PBE gives a two-dimensional (2D) nanosheet of Bi<sub>2</sub>OSe<sub>2</sub> (with the lattice vectors of Bi<sub>2</sub>OS<sub>2</sub>) an average nearest-neighbor distance ⟨d<sub>NN</sub>⟩ of 2.598 Å, a geometric thickness (center to center of the outermost atoms) of 12.67 Å and an avg. 1NN shell distance (Se site) of 2.872 Å.
rev-vdW-DF2 gives W<sub>2</sub>Hf<sub>2</sub>S<sub>3</sub>Te<sub>5</sub> (space group Pm, monoclinic) (with the lattice vectors of W<sub>2</sub>Mo<sub>2</sub>S<sub>3</sub>Te<sub>5</sub>) an average nearest-neighbor distance ⟨d<sub>NN</sub>⟩ of 2.645 Å and a mean distance between the hafnium site and the 6 closest atoms of 2.743 Å.
PBEsol gives Rb<sub>2</sub>CuSbBr<sub>6</sub> (space group P-3m1, trigonal) (with the lattice vectors of Rb<sub>2</sub>CuSbCl<sub>6</sub>) an average nearest-neighbor distance ⟨d<sub>NN</sub>⟩ of 2.829 Å and a mean distance between the bromine site and the 2 closest atoms of 2.682 Å.
PBE gives a sheet of WMoO6 (+1.5% biaxial strain in its plane) an average nearest-neighbor distance ⟨d<sub>NN</sub>⟩ of 1.813 Å, a geometric thickness (center to center of the outermost atoms) of 6.364 Å, a shortest W–neighbor distance in the first coordination shell of 1.689 Å and a distance from W to its farthest first-shell neighbor of 1.962 Å.